When Hf$_4$CN$_2$ [#119] is calculated with DFT-PBEsol, the average DOS within approximately ±0.4 eV of the Fermi level is 0.481 states/eV per atom.
We ran DFT (LDA) on a (10-10)-oriented surface of NiAs-type CrSb (t$_{film}$ = 13.9 Å) (remark: doubtful: a reported test of magnetic order or of stability may not show what is said of it) and found that its spin polarization near the Fermi level is 38.83 %.
We ran DFT-PBE on the (101) surface of W2Ni [I4/mmm] (8.9 Å film) and found that its vacuum work function is 3.90 eV.
When a (11-20)-oriented surface of Sn$_2$PdAu [#164] (t$_{film}$ = 8.4 Å) is calculated with PET-MAD-S 1.6 (machine-learned potential), the surface energy γ is 0.90 J/m^2.
We ran DFT-PBEsol on a (110)-oriented surface of NiPtSi$_2$ [#99] (t$_{film}$ = 6.9 Å) (remark: doubtful) and found that its average DOS within approximately ±0.2 eV of the Fermi level is 0.250 states/eV per atom.
When ordered InSb$_{0.25}$As$_{0.75}$ [#121] is calculated with DFT-PBEsol, the average DOS within approximately ±0.4 eV of the Fermi level is 0.407 states/eV per atom.
When a Ti substitutional on Ta (Ti$_\text{Ta}$) in TaVC$_2$ [#166] (site fraction 1/7) is calculated with MACE-MPA-0 (machine-learned potential), the substitution energy is -0.92 eV.
We ran DFT-r2SCAN on a Bi substitutional on Pb (BiPb) in PbSnS$_2$ [#123] (site fraction 1/8) (remark: doubtful) and found that its substitution energy is 1.23 eV.
We ran r2SCAN+D3(BJ) on a neutral O vacancy (site 1 of 6) in MgZnO2 [P3m1] (48-atom cell, from the pure elements) (remark: doubtful: it includes the strain energy of another functional's geometry) and found that its ΔE$_f$ is 7.43 eV.
We ran PET-MAD-S 1.6 (machine-learned potential) on a neutral C monovacancy (VC) (next to 3 Nb and 3 Zr) in Nb$_3$ZrC$_2$N$_2$ [#156] (32-atom simulation cell, with respect to the elemental phases) and found that its ΔE$_f$ is 1.44 eV.
When Al$_3$Ga$_2$InPN$_5$ [#8] is calculated with SCAN, the excess enthalpy over a mechanical mixture of P1 InGa$_2$Al$_3$P$_6$ and P1 InGa$_2$Al$_3$N$_6$ is 214.0 meV/atom.
When Fe$_6$LiGe$_4$ [#166] is calculated with PET-OMat-S (machine-learned potential), the E$_{form}$ is -0.16 eV atom⁻¹.